DFT results

Within transition-state theory with Eckart tunneling on PW6B95-D3(BJ)//ωB97X-D3(BJ), the protonolysis reaction TaI5 + (CH3)2NNH2 → Ta(CH3N(CH3)NH)I4 + HI in the gas phase (remark: the same calculation in ωB97M-V missed its lab check on rates; overstated, as the saddle lies below the reactants) is found to have a log10 of the rate constant in cm³ molecule⁻¹ s⁻¹ (100 °C, high-pressure limit) of -15.4, a log10 of the rate constant in cm³ molecule⁻¹ s⁻¹ (200 °C, high-pressure limit) of -15.5, a log10 of the rate constant in cm³ molecule⁻¹ s⁻¹ (300 °C, high-pressure limit) of -15.5 and a log10 of the rate constant in cm³ molecule⁻¹ s⁻¹ (400 °C, high-pressure limit) of -15.5. Within DD-PBE0 on r²SCAN geometries, an extra Au atom in hydrogenated amorphous silicon nitride (SiN:H) with 20% H (charge 0, mean over cells' lowest sites) (remark: not checked against measurements; the glass is a bond-switching model; the guest binds to a flaw of the glass in some cells) is found to have a solution energy (against a free Au atom) of -0.63 eV. dissociation of adsorbed H2O2 into 2 adsorbed OH on Rh(111) at an O precoverage of 11.9 nm⁻² (in-plane cell area 1.01 nm²) was studied in optB88-vdW//rev-vdW-DF2 (remark: not checked against measurements), where its reaction energy (each species adsorbed separately) equals -1.13 eV. A W_{Ge} center in zinc-blende Ge0.5Si0.5 (modeled as ordered, q = -2 defects at 1E20/cm³, 300 K, single-mode relaxation-time approximation, no phonon scattering by electrons or holes) was studied in PBEsol (partly with r²SCAN force constants) + T-matrix and Boltzmann transport (remark: the same calculation in r2SCAN missed its lab check on dopants that give free carriers; from a small supercell, whose images affect the defect strongly; the real, disordered material conducts heat much less well), where its phonon frequency (below which 50% of the heat is carried) equals 1.2 THz and its phonon mean free path (below which 50% of the heat is carried) equals 810 nm. Within hybrid DFT (HSE06), the N_{i}-Sc_{Ga} complex in GaN (gallium mononitride) (charge 0, spin 1/2, about C1 symmetry, nucleus: N with 1 N at 1.34 Å, 1 Ga at 1.84 Å and 1 Sc at 2.01 Å, part of the defect and with the most spin) is found to have an isotropic ¹⁴N hyperfine coupling a of 24.4 MHz, an axial ¹⁴N hyperfine coupling b (A∥ = a + 2b) of 31.4 MHz, a quadrupole coupling eQVzz/h of ¹⁴N of -4.18 MHz, a field-gradient asymmetry η of 0.09, a net spin on the atom (in its Voronoi cell) of 0.608 electrons and a net s spin on the atom (in its PAW sphere) of 0.016 electrons. Within PBEsol ΔSCF on HSE06 geometries, a Ge atom (bonded to 3 Si at 2.40 to 2.67 Å and 1 Ge at 2.52 Å; 2.1 Å from the defect's centre; 6.0 Å into the Si0.5Ge0.5 from the interface) at a Ge vacancy (charge -2; 4.9 Å into the Si0.5Ge0.5 from the interface) in a stack of pseudomorphic Si0.5Ge0.5 on Si(001) (remark: atoms' shifts narrowly missed their lab check; one small model of the interface) is found to have a core-level Ge 2p binding-energy shift (relative to the mean line inside the Si0.5Ge0.5 without the defect) of -0.78 eV, an initial-state part of the Ge 2p shift (relative to the mean line inside the Si0.5Ge0.5 without the defect) of -0.65 eV and a final-state (screening) part of the Ge 2p shift (relative to the mean line inside the Si0.5Ge0.5 without the defect) of -0.13 eV. Within ωB97M-V//ωB97X-D3(BJ), gaseous AlCl(hmds) (name: (bis(trimethylsilyl)amido)chloroaluminium) (remark: not checked against measurements) is found to have an adiabatic ionization energy (the cation is rearranged) of 5.81 eV. the aqueous oxidation of the Ge-Se bond of GeH2(OH)-SeGeH3 (a cluster model of GeSe) by Br2 (3 further explicit waters, etchant at 1 mol/L, multistep oxidation) was studied in ωB97M-V/C-PCM//B3LYP-D4 (remark: this method missed its lab check; no saddle was found, so a constrained structure stands in for it), where its Gibbs energy of the second transition state relative to the separated reactants (Ge-O forms, Ge-Se breaks and Br-Br breaks, 25 °C) equals 20.2 kJ/mol. Within HSE06-D3(BJ)//r²SCAN+rVV10, the reaction GaCl3(g) + NH2* → NH(GaCl2)* + HCl(g) (exchange with a surface group; the two bonds swap partners) at a surface Al atom on otherwise clean AlN(10-10) surface (neighbouring N atom carrying H, lateral cell area 1.23 nm²) (remark: not checked against measurements; the reference surface relaxed to a lower form; the surface rearranged as it relaxed) is found to have an adsorption energy before reaction (negative if bound) of -4.09 eV and a reaction energy (from the separated reactants to the separated products) of -1.43 eV. a HfSSe/SnS2 van der Waals bilayer in AbC BcA stacking, upper HfSSe layer with Se facing SnS2, S facing vacuum and Hf in between (sites labeled bottom to top, uppercase for anions and lowercase for cations, strained to the same lattice parameter) was studied in HSE06-D3(BJ) on r²SCAN+rVV10 geometries (remark: not checked against measurements; sensitive to the layer spacing, which this method didn't relax), where its energy relative to AbC AbC stacking equals 20.58 meV per unit cell. The removal of one surface atom as LaBr3(g) on rearranged hydroxyl-terminated (OH) hexagonal La2O3(0001) slab in which Br atoms replace 10.0 OH groups per nm² (surface area of 1.20 nm² per cell) was studied in rev-vdW-DF2//r²SCAN+rVV10 (remark: not checked against measurements; a rebuilt layer, which a real surface needn't reach; an upper bound), where its removal energy (at the easiest site found, with any ligands taken from the surface) equals 5.65 eV. Within r²SCAN+rVV10, the etch step (*O)3SiF + HCl(g) → (*O)2SiClF + *OH (HCl breaking the Si-O back bond) on α-cristobalite SiO2(101) with a surface NH2 density of 4.9 nm⁻² (simulation cell of 1.63 nm²) (remark: a proton is already shared or passed in the adsorbed state; the surface is metastable, as it has a lower form) is found to have a zero-point correction to the activation barrier (from the adsorbed state) of 0.00 eV and a zero-point correction to the adsorption energy before reaction of 0.12 eV. Within rev-vdW-DF2, an ordered monolayer of the thiol C6H6S (R-SH → RS* + ½ H2, R = phenyl) on pristine TiC(100) (molecules packed at 3.06 per nm², 2 to a cell) (remark: this kind of calculation missed its lab check; such changes were mostly too negative) is found to have a change in work function on coating of -1.44 eV. Within HSE06 on r²SCAN geometries, cubic BN (F-43m) with Sn on 1.56% of the B sites (1.3×10²¹ cm⁻³) (periodic array of neutral dopants, at the undoped r2SCAN lattice, no spin-orbit coupling) (remark: this method missed its lab check) is found to have a Fermi level above the valence band edge of 6.124 eV, an optical effective mass of the electrons of 0.418 m_e and a unscreened plasma energy of 2.09 eV. Within hybrid DFT (HSE06), a Se_{O} center in β-gallium sesquioxide (C2/m) (O site with 3 Ga ligands, mean bond length 1.91 Å, net spin moment 0 μB when the charge is +2 and 1 μB when it is +1) (remark: a lower electronic state was found; one charge is never the lowest (negative U); one vibration describes it poorly; from an extrapolated curve; such barriers missed their lab check, and real ones can be far lower) is found to have a classical capture barrier from the configuration-coordinate curves (electron capture at charge +2) of 0.00 eV and a Marcus capture barrier (electron capture at charge +2) of 0.00 eV. One Xe atom in amorphous SiBCN network in which 8% of the atoms are hydrogen (simulation cell Si28B24N54C8H10) (most favorable site in one cell, center to nearest glass atom 3.09 Å before insertion, shortest contact after insertion 3.10 Å for Xe–H, no thermal motion) was studied in r²SCAN+rVV10 (remark: the glass is a bond-switching model), where its harmonic wavenumber of the guest with the glass held still (highest mode) equals 40 cm-1, its harmonic wavenumber of the guest with the glass held still (2nd highest mode) equals 40 cm-1 and its harmonic wavenumber of the guest with the glass held still (3rd highest mode) equals 20 cm-1.